{"compound": "TaPd5Te2", "space_group": "I4/mmm", "system": "(001) surface", "method": "PET-MAD", "machine learning force field (MLFF) energy of nondissociative H2S adsorption at MLFF-relaxed geometries [eV]": -0.12}